First-principles data

1. Ag adatom on Os(0001): r2SCAN+rVV10 nearest-neighbor Os distance at the lowest-energy site 2.75 Å, adsorption height at the most stable site, measured from the clean surface's topmost atom 2.24 Å, Bader charge in the ground-state adsorption site 0.13 e, size of the adatom's Hirshfeld spin moment at its lowest-energy binding site 0.00 Bohr magnetons, energy cost of moving from the fcc to the hcp hollow 0.002 eV